DFT results

At the DFT-r2SCAN level, a Ga atom (bonded to 4 O; 2.67 Å from the defect) at interstitial H (charge -1; as a hydroxyl; nearest metals In at 2.6 Å, Ga at 2.7 Å, In at 2.8 Å, Ga at 2.8 Å and In at 2.8 Å) in non-crystalline In–Ga–Zn oxide with [In]:[Ga]:[Zn] = 2:2:1 (remark: not checked against measurements; a learned potential made the glass; metals trap two of the electrons, and in HSE06 such forms are almost never as stable as charge +1; includes a lasting rearrangement of the glass; without the cell's charged background, about 0.2 eV higher per unit of positive charge; with the core hole its sign may differ) shows an initial-state gallium 1s core-electron binding energy minus its mean value in the film without defects of -0.11 eV and an initial-state ΔBE(Ga 1s) vs. the same atom without the defect of 0.11 eV. According to HISS, a single H trapped at an O vacancy in amorphous In–Sb–O with an In:Sb cation ratio of 5:1 (mean over sites, Fermi level at the conduction band minimum, against ½O2 and ½H2) (remark: a learned potential made the glass; not checked against measurements; some of its traps are shallow in r2SCAN, and may ionise in a larger cell) has an energy required to form the defect in charge state -1 of 4.22 eV. At the r²SCAN ΔSCF on r²SCAN+rVV10 geometries level, an O atom (bonded to C, and to Hf of the surface) of intact adsorbed HCOOH on fluorinated monoclinic HfO2(001) with 7.6 × 10¹⁴ bridging F atoms/cm² (coverage 0.95 per nm²) (remark: its lab check passed, but had no case like this; one of several forms of this termination; the surface is metastable, as it has a lower form) shows a BE(O 1s) relative to E_vac of the surface prior to adsorption (single-line experimental calibration) of 538.68 eV, a ΔBE(O 1s) vs. the substrate peak of 2.25 eV, a ΔBE_initial(O 1s) vs. substrate peak of 0.76 eV and a relaxation contribution to the O 1s chemical shift with respect to the substrate peak of 1.49 eV. According to RPBE on rescaled r²SCAN geometries, an unsupported (100) film with a thickness of 1.24 nm, made of triniobium aluminide (space group Pm-3n, #223) (9 atomic layers, both faces Al/Nb-terminated) (remark: not checked against measurements) has a per-atom excess energy E_exc vs. bulk (0 K, extra atoms vs. Al metal) of 0.312 eV/atom and an excess energy per unit nominal surface area at 0 K with metallic aluminum as the reference for surplus atoms of 1.73 J/m². According to r²SCAN-D4//ωB97X-D3(BJ), the reactant-side complex (gas-phase ligand exchange, SnCl2 + SiH2Cl2 → SnHCl + SiHCl3) (singlet) (remark: not checked against measurements) has a ΔH(298 K) relative to separated reactants of -25.9 kJ/mol. At the rev-vdW-DF2 with spin-orbit coupling level, a van der Waals bilayer of WSSe in AbA BcB registry with the Se sides of its two Se-W-S layers facing each other (under a vertical pressure of 2 GPa, sites lettered from the bottom, anions in capitals) (remark: not checked against measurements) shows an energy splitting of the two highest occupied bands at K of 84 meV and an average electrostatic potential at the top-layer atoms relative to the bottom-layer atoms of -57.7 mV. According to r²SCAN+rVV10 on rescaled rev-vdW-DF2 geometries, a single H dopant replacing a host atom 4.5 Å under the Pd(111) surface (H sits at the side of the vacancy, whose formation is included) (remark: the same calculation in rev-vdW-DF2 missed its lab check on pure metals) has an E_sub(H_Pd), references ½ H2 gas and solid Pd of 0.90 eV. According to RPBE//rev-vdW-DF2, the reaction Ti(CH3)2* → Ti(CH3)* + CH3* on Si/Ti-terminated C54-TiSi2(131) (axes a < b < c) (remark: the surface itself rearranges; no saddle was found on the path) has a forward barrier on the proposed reaction coordinate, measured from the adsorbed reactant of 1.27 eV. According to PBEsol on HSE06 geometries, a defect pair of Al substituting for Zr and Sc substituting for Zr in monoclinic zirconium(IV) oxide (space group P21/c, #14) (charge -1, spin 1/2, about C1 symmetry, nucleus: Zr with 7 O at 2.06 to 2.31 Å, 4.01 Å from the atom with the most spin) (remark: this charge is never the stable one) has a ⁹¹Zr quadrupole coupling constant C_Q of -36.4 MHz and a Voronoi atomic spin population ρ of -0.001 electrons. At the r²SCAN+rVV10 level, polar orthorhombic (Pca21) HfO2 with La on 6.25% of the cation sites and H on 3.12% of the anion sites (stress-free, one quasi-random Hf30La2O62H2 cell) (remark: not checked against measurements) shows a lattice parameter a of 5.257 Å, a cell length b of 5.049 Å and a lattice constant c of 5.081 Å. According to DFT-r2SCAN, Mo substituting for Al in α-aluminum(III) oxide (net spin 1 μB at charge +2 and 2 μB at charge +1) (remark: from an extrapolated curve; such barriers missed their lab check, and real ones can be far lower) has a classical hole trapping barrier from configuration-coordinate potential energy curves, defect charge +1 before capture of 0.08 eV. According to r²SCAN+rVV10 on r²SCAN geometries, an interstitial Sc atom in OSG (SiCOH) with two methyl groups per three Si atoms (charge 0, mean over cells' lowest sites) (remark: not checked against measurements; the glass is a bond-switching model) has a solution energy relative to bulk Sc of 0.93 eV and a solution energy relative to an isolated Sc atom of -3.27 eV.